At the r²SCAN+rVV10 level, Tl3TbY2Te6 in C2/m shows a mh* (⊥ ab plane) of 0.16 m_e, a hole effective mass along [100] of 0.27 m_e and a hole effective mass along the b axis of 0.27 m_e.

According to r²SCAN+rVV10, C13H22O5 in P-1 has an effective mass of holes at an angle of 11° to [10−1] of 6.5 m_e and an effective mass of holes at an angle of 9° to [101] of 19 m_e.

According to r2SCAN meta-GGA, F6 Rb2 Sc1 Tl1 in R-3, No. 148 has a mh* (ab plane) of 1.8 m_e and a c-axis hole effective mass of 2.1 m_e.

At the r2SCAN meta-GGA level, ilmenite-type NaMgCl3 shows a mh* (ab plane) of 6.3 m_e and a c-axis hole effective mass of 6.0 m_e.

At the r2SCAN meta-GGA level, Mg2CdZnS4 in I-42m shows a mh* (ab plane) of 1.1 m_e and a c-axis hole effective mass of 1.3 m_e.

At the r²SCAN+rVV10 level, thallous sulfide in P31m, No. 157 shows a mh* (ab plane) of 0.91 m_e and a c-axis hole effective mass of 0.43 m_e.

At the r2SCAN meta-GGA level, Am1 Cs4 O4 in C2/m, No. 12 shows a hole effective mass along the b axis of 0.51 m_e and a hole effective mass along [100] of 44 m_e.

At the r²SCAN+U level, Cu1 Ge2 Ni1 O6 in C2/c, No. 15 shows an effective mass of holes at an angle of 2° to [10−1] of 4.6 m_e and a hole effective mass along the b axis of 15 m_e.

According to r2SCAN meta-GGA, FeGa2Se2S2 in C2 has a mh at 2° to [001] of 2.1 m_e, a hole effective mass at 2 degrees from the direction perpendicular to the bc plane of 30 m_e and a hole effective mass along the b axis of 43 m_e.

At the r²SCAN+rVV10 level, C2H8Br3CdN in P21/c, No. 14 shows a hole effective mass along the b axis of 2.9 m_e, a mh at 5° to [001] of 4.4 m_e and a hole effective mass at 5 degrees from the direction perpendicular to the bc plane of 27 m_e.

At the r2SCAN meta-GGA level, Ce1 Cs1 F6 in P42/m, No. 84 shows a mh* (ab plane) of 5.0 m_e and a c-axis hole effective mass of 15 m_e.

According to r2SCAN meta-GGA, NaErP4O12 in P21/c has a mh* (⊥ ab plane) of 3.7 m_e and a hole effective mass along the b axis of 10 m_e.

At the r²SCAN+U+rVV10 level, Br3 Cl1 Co2 in Pmm2, No. 25 shows a hole effective mass along [100] of 1.0 m_e and a hole effective mass along the b axis of 2.2 m_e.

At the r2SCAN meta-GGA level, Ac1 K2 La1 O4 in P2/m, No. 10 shows a hole effective mass at 3 degrees from the crystallographic a direction of 1.2 m_e, a hole effective mass along the b axis of 1.5 m_e and an effective mass of holes at 3° to the ab-plane normal of 6.8 m_e.

At the r²SCAN+U level, Mg2 Mn1 O6 V1 in P1, No. 1 shows an effective mass of holes at an angle of 23° to [1−10] of 1.3 m_e, an effective mass of holes at an angle of 22° to [10−1] of 2.2 m_e and an effective mass of holes at an angle of 10° to [111] of 4.2 m_e.

At the r²SCAN+U level, H1 O5 P1 V1 in C2/c, No. 15 shows an effective hole mass mh parallel to [101] of 3.9 m_e.

At the r2SCAN meta-GGA level, Cu2 F7 Li3 in Cmc21, No. 36 shows a c-axis hole effective mass of 18 m_e and a hole effective mass along the b axis of 20 m_e.

At the r²SCAN+rVV10 level, Si1 Te3 Y1 in P-31m, No. 162 shows a mh* (ab plane) of 0.91 m_e and a c-axis hole effective mass of 0.60 m_e.

At the r²SCAN+U level, Fe1 O6 Sb1 Sn1 in P-31c, No. 163 shows a mh* (ab plane) of 4.5 m_e and a c-axis hole effective mass of 1.7 m_e.

At the r²SCAN+rVV10 level, Ag2 F6 Pt1 in R-3, No. 148 shows a mh* (ab plane) of 8.5 m_e and a c-axis hole effective mass of 21 m_e.

According to r2SCAN meta-GGA, Ba2 Bi1 O6 Pd1 in C2/m, No. 12 has a c-axis hole effective mass of 1.7 m_e, a hole effective mass along the b axis of 2.8 m_e and an effective hole mass mh along the reciprocal axis a* of 30 m_e.

According to r2SCAN meta-GGA, YScN2 in R-3m has a mh* (ab plane) of 0.53 m_e and a c-axis hole effective mass of 0.51 m_e.

At the r2SCAN meta-GGA level, LiAgIn2S4 in I-42m shows a mh* (ab plane) of 0.94 m_e and a c-axis hole effective mass of 1.6 m_e.

At the r2SCAN meta-GGA level, Cr2 Cs1 O8 Pm1 in P-3m1, No. 164 shows a mh* (ab plane) of 3.3 m_e and a c-axis hole effective mass of 19 m_e.